Computed values

SrMgOS (Cmcm) by r2SCAN -> formation energy -2.45 eV/atom
Ti24CrAl7 (#187) by r2SCAN -> net magnetic moment μ 0.00 Bohr magnetons per atom